crystal & symmetry & system & theory & remark & result \\
\hline
β-Ga$_{2}$O$_{3}$ & C2/m, No. 12 & V$_{\mathrm{O}}$–C$_{\mathrm{O}}$ & HSE06 & C_O–v_O(+6) may not be converged; the host may rearrange around C_O–v_O(+6) & M$_{tot}$ (q = +6) 0 μB \\
zinc-blende ZnS & - & Cl$_{\mathrm{S}}$–Cl$_{\mathrm{S}}$ & HSE06 & shallow levels aren't counted & highest thermodynamically stable charge state 2 e \\
AcHICl & R3m & - & r²SCAN+rVV10 & - & d$_{NN}$(Ac–H) 2.49 angstrom; d$_{NN}$(Ac–Cl) 3.02 angstrom; d$_{NN}$(H–I) 3.35 angstrom \\
Bi2 Cl1 Gd1 O4(1 0 2) surface & P4/mmm, No. 123 & O termination above O and Bi & r2SCAN & - & perpendicular relaxation of the outermost oxygen atoms away from the slab's central plane -0.25 angstrom \\